- thermal ALD of molybdenum films on Mo(111) from MoCl4, with H2O as the second reactant, doses: 10 Pa for 2 s then 100 Pa for 10 s, with 5 s purges: a mean-field microkinetic model on RPBE//rev-vdW-DF2 (worse than guessing on published processes) (remark: this model missed its lab check; saturation is unsure, as dense layers rebuild the surface; no growth of Mo, with solid Mo4O11 favoured; that may be false, as this functional puts deposition too far uphill) net Mo growth per cycle (400 °C) 0.00 atoms/nm²